Computed values

simple cubic Ge, (001) facet, 16.3 Å thick film by RPBE => density of states within about 0.2 eV of the Fermi level 0.468 states/eV per atom
Ge₃Si (R3m, #160), In_Ge (next to 4 Ge), 1 out of 21 by WC => calculated widest gap near the Fermi level 0.201 eV, calculated gap between filled and empty levels 0.000 eV
awaruite (Ni₃Fe), (111) facet, 10.2 Å thick film by EAM (force field) => surface energy 1.66 J/m2
Cu₄OSe (P4̄3m, #215), (110) facet, 13.2 Å thick film by HSE06 => calculated smallest direct gap 1.475 eV
TiMoAl6 (C2/m), (010) surface, 5.7 Å film by r2SCAN+D3(BJ)-ATM (remark: doubtful: it includes the strain energy of another functional's geometry) => surface energy 2.21 J/m2
2H-ZnSe, (101̄0) facet, 3.4 Å thick film by PBEsol => electron affinity 3.44 eV; vs observed: ZnSe (F-43m): electron affinity 4.09 eV (300 K)
Ag₂InGaSe₄ (I4̄, #82), (100) facet, 15.0 Å thick film by r2SCAN => surface energy 0.61 J/m2
high-temperature clinoenstatite (MgSiO₃), N_O (3-fold site), doped with 4.17% nitrogen by PBEsol => net spin moment of the cell 1 μB
CdZn₄Se₅ (I4̄m2, #119), (100) facet, 6.2 Å thick film by LDA => electron affinity 3.98 eV
Ir₂Ni, (0001) film, film thickness ~13 Å, {111}-oriented with respect to the parent cubic axes, Rh in place of the outermost Ir by RPBE => net moment 0.39 μB/atom
PbSnSe₂ (R3̄m, #166) by MACE-MPA-0 (machine-learned potential) => energy of formation -0.50 eV/atom
TaNbCN (P3m1), neutral Nb vacancy, 36-atom cell by PBEsol => mean outward shift of the defect site's first shell of neighbours 0.134 Å, largest shift of a host atom 0.336 Å
MoVS4 (P-6m2), P substituting for S (next to 3 Mo), 1 in 16 by PBE+D3(BJ) => density of states within about 0.4 eV of the Fermi level 0.411 states/eV per atom, spin polarisation near the Fermi level -19.90 %, net spin moment of the cell 3.01 μB, largest spin moment on one atom 0.634 μB
MoSi2-type Zr₂Pd by WC (remark: doubtful: the run may have ended in a false, metastable or unconverged electronic or spin state) => density of states within about 0.2 eV of the Fermi level 1.659 states/eV per atom, mean Fermi velocity 2.355 10⁵ m/s
Sn5SiGe6 (P31m) by GFN1-xTB (tight binding) => bulk modulus 68 GPa
TiTaCo₂Si₂ (Pmn2₁, #31), (100) facet, 7.3 Å thick film by PET-OMat-S (machine-learned potential) => surface energy 2.68 J/m2
AlB2-type NbB2 (P6/mmm) by PBEsol => density of states within about 0.2 eV of the Fermi level 0.337 states/eV per atom, mean Fermi velocity 8.279 10⁵ m/s
SiGe (Pmma, #51), (100) facet, d_slab = 5.9 Å, hydrogen termination by HSE06@PBE => ionization energy 5.10 eV
TiCoSi (Pnma), (010) surface, 5.5 Å film by PET-MAD-S 1.6 (machine-learned potential) => surface energy 2.74 J/m2
GeBi2Sb2S7 (P3m1), neutral H interstitial, 36-atom cell by vdW-DF-C09 => calculated widest gap near the Fermi level 0.326 eV, calculated gap between filled and empty levels 0.000 eV
NbMoS₂Se₂ (P6̄m2, #187), Cl_S, 1 out of 8 by PBE+D3(BJ) => substitution energy -0.65 eV
TeSe5 (P1) by PBEsol => mean distance from Se to its 2 nearest neighbours 2.498 Å
Zr₆C₂PN (R3, #146) by PET-OMAD-S (machine-learned potential) => bulk modulus 156 GPa
ZrNi, (010) film, ~15 Å thick, outermost Zr replaced by Hf by PBEsol => density of states within about 0.2 eV of the Fermi level 0.844 states/eV per atom
ZrN (P6₃/mmc, #194), neutral V_Zr, 36-atom supercell, Zr-rich conditions by PBEsol => defect formation energy 4.69 eV
SnSiO4 (Cmmm), (010) surface, 9.7 Å film by PBEsol => calculated smallest direct gap 1.373 eV
Ag₂Tl₂AsCl (Pmn2₁, #31) by SevenNet-0 (machine-learned potential) => energy of formation -0.26 eV/atom
TiO₂ (Fd3̄m, #227), Yb_Ti, doped with 25% ytterbium by HSE06 (remark: doubtful) => calculated widest gap near the Fermi level 3.650 eV; vs observed: TiO2 (TiO2(B)): band gap 3.0 eV (n-type)
ScSbSe2Te, sheet by RPBE (remark: doubtful) => ionization energy 5.98 eV
PbGe₃STeSe₂ (Pm, #6) by PBE (remark: doubtful: it includes the strain energy of another functional's geometry) => energy of mixing from PbGe3SSe3 and PbGe3STe3 in the Pm structure -0.394 meV/atom
CsFe2SiAs (I4mm), (100) surface, 3.7 Å film by PBEsol => surface energy 1.04 J/m2
LaBa₂TaO₆ (C2/m, #12), (010) facet, 9.1 Å thick film by PBEsol => electron affinity 2.92 eV